Simulation summary

Ba4As2Br in I-42d; r²SCAN+rVV10 (remark: the crystal is unstable); energy released on reaction with solid magnesium 0.57 eV per Mg atom